Simulation summary

1. InGa7Te2Se6 (space group P3m1), at 4 GPa: r²SCAN+D3(BJ) relative change in volume ΔV/V$_0$ -9.335 %
2. VZrS2Se2 (space group P-3m1), at 2 GPa: rev-vdW-DF2 relative change in volume ΔV/V$_0$ -5.105 %
3. ThCr2Si2-type BaPd$_2$As$_2$, at 4.5 GPa: DFT-PBEsol relative change in volume ΔV/V$_0$ -4.825 %
4. ScNiBi2 (space group P4/nmm), at 1 GPa: DFT-r2SCAN relative change in volume ΔV/V$_0$ -1.320 %
5. CaFeSb$_2$ (space group P4/nmm, No. 129), at 1 GPa: DFT-PBEsol relative change in volume ΔV/V$_0$ -1.855 %
6. Lu$_8$O$_8$H$_7$F (space group R3m, No. 160), at 15 GPa: DFT-HSE06 relative change in volume ΔV/V$_0$ -9.232 %
7. KCN (space group R3m, No. 160), at 20 GPa: DFT-HSE06 relative change in volume ΔV/V$_0$ -34.13 %
8. HfZrTaS6 (space group P3m1), at 0.5 GPa: r²SCAN+D3(BJ) relative change in volume ΔV/V$_0$ -1.401 %
9. Ba$_2$AuCuAs$_2$ (space group P$\bar{6}$m2, No. 187), at 2 GPa: DFT-r2SCAN relative change in volume ΔV/V$_0$ -3.249 %
10. ordered Cd$_{0.375}$Zn$_{0.625}$Te (space group R3m, No. 160), at 4.5 GPa: DFT-r2SCAN relative change in volume ΔV/V$_0$ -7.903 %
11. In$_6$GaP$_2$Sb$_5$ (space group R3m, No. 160), at 6 GPa: DFT-r2SCAN relative change in volume ΔV/V$_0$ -9.450 %
12. Ni$_2$SSe$_2$ (space group R$\bar{3}$m, No. 166), at 3 GPa: r²SCAN+rVV10 relative change in volume ΔV/V$_0$ -3.617 %
13. TaPd$_6$Zn (space group P4/mmm, No. 123), at 12 GPa: DFT-r2SCAN relative change in volume ΔV/V$_0$ -5.264 %
14. FeMnPt$_3$Ni (space group P4mm, No. 99), at 6 GPa: DFT-PBEsol (remark: not the ground state) relative change in volume ΔV/V$_0$ -3.765 %
15. Nb$_2$Mo$_2$CN$_3$ (space group P3m1, No. 156), at 1.5 GPa: DFT-r2SCAN relative change in volume ΔV/V$_0$ -0.459 %
16. LaCoSn$_6$ (space group P4/mmm, No. 123), at 1 GPa: DFT-r2SCAN relative change in volume ΔV/V$_0$ -1.552 %
17. ZnTe (space group P6$_3$/mmc, No. 194), at 2 GPa: DFT-PBEsol relative change in volume ΔV/V$_0$ -4.576 %
18. Fe5GaIn2 (space group P4/mmm), at 10 GPa: DFT-r2SCAN relative change in volume ΔV/V$_0$ -6.989 %
19. Mn$_2$Fe$_3$Al$_4$ (space group P$\bar{3}$m1, No. 164), at 4 GPa: DFT-PBEsol relative change in volume ΔV/V$_0$ -2.307 %
20. Bi$_3$SbTe$_6$ (space group R$\bar{3}$m, No. 166), at 4 GPa: r²SCAN+rVV10 relative change in volume ΔV/V$_0$ -8.906 %
21. Sc$_4$Pt$_2$PdNi (space group R$\bar{3}$m, No. 166), at 12 GPa: DFT-r2SCAN relative change in volume ΔV/V$_0$ -7.236 %
22. MgMnRu4Ga2 (space group P4/mmm), at 5 GPa: DFT-PBEsol relative change in volume ΔV/V$_0$ -2.242 %
23. BaLuP$_2$O$_8$ (space group P$\bar{3}$m1, No. 164), at 8 GPa: DFT-r2SCAN relative change in volume ΔV/V$_0$ -9.006 %
24. Pd3In2Sn3 (space group R-3m), at 5 GPa: DFT-r2SCAN relative change in volume ΔV/V$_0$ -5.333 %
25. Ga7P2Bi2Sb3 (space group R3m), at 6 GPa: DFT-r2SCAN relative change in volume ΔV/V$_0$ -8.463 %
26. Ge$_3$Bi$_2$Se$_6$ (space group R3m, No. 160), at 1.5 GPa: r²SCAN+rVV10 relative change in volume ΔV/V$_0$ -4.150 %
27. Pb7STe6 (space group R-3m), at 4 GPa: DFT-r2SCAN relative change in volume ΔV/V$_0$ -7.395 %
28. AsCl$_3$ (space group R$\bar{3}$, No. 148), at 3 GPa: HSE06+D3 relative change in volume ΔV/V$_0$ -26.88 %
29. Bi2SbGaS6 (space group R3m), at 1.5 GPa: r²SCAN+D3(BJ) relative change in volume ΔV/V$_0$ -3.772 %
30. ordered YAs$_{0.5}$Sb$_{0.5}$ (space group P3m1, No. 156), at 3 GPa: DFT-r2SCAN relative change in volume ΔV/V$_0$ -3.880 %
31. Hf$_2$Sn$_3$S$_6$Se$_4$ (space group P3m1, No. 156), at 3 GPa: HSE06+D3 relative change in volume ΔV/V$_0$ -9.098 %
32. Nb$_3$SnS$_5$Se$_3$ (space group P3m1, No. 156), at 0.5 GPa: r²SCAN+rVV10 relative change in volume ΔV/V$_0$ -1.376 %